r2SCAN+rVV10 run on CF₄/m-ZrO₂(-111) adsorption system, fluorinated surface with 18.0 fluorine atoms/nm², coverage 0.75 per nm², intact (remark: the surface is metastable, as it has a lower form) finished: closest-contact distance between adsorbate F and surface Zr atoms not bonded to each other = 3.03 Å, largest C-F bond length change upon adsorption = 0.023 Å